DFT results

Within HSE06, a Si3≡C• dangling bond near the SiO$_{2}$/4H-SiC polar-face interfaces, model 3 (0.7 Å into the 4H-SiC from interface 2, the C face, (000-1), of 4H-SiC against SiO2, total charge 0, reaction: C• + H2 → C-H + H) (remark: one path at one site in one model; this method missed its lab check) is found to have an initial-state energy relative to the isolated neutral dangling bond and gas-phase H$_{2}$ of 0.15 eV, an E$_{TS}$ relative to neutral DB + H$_{2}$(g) of 0.44 eV, an energy of the reaction-path end point relative to the neutral dangling bond and H$_{2}$ at infinite separation of 0.20 eV and a reaction energy at infinite separation of reactants and products of 0.05 eV.
a threefold-coordinated Ge atom with one dangling bond and three Ge neighbours, near the interface between GeO$_{2}$ and Ge(110) (0.9 Å into the Ge from interface 1, total charge 0, reaction: Ge• + H2 → Ge-H + H) was studied in HISS (remark: one path at one site in one model; the released atom ends up bonded, not free; may include a change elsewhere in the stack; not checked against measurements), where its initial-state energy relative to the isolated neutral dangling bond and gas-phase H$_{2}$ equals 0.06 eV, its E$_{TS}$ relative to neutral DB + H$_{2}$(g) equals 1.23 eV and its energy of the reaction-path end point relative to the neutral dangling bond and H$_{2}$ at infinite separation equals 0.14 eV.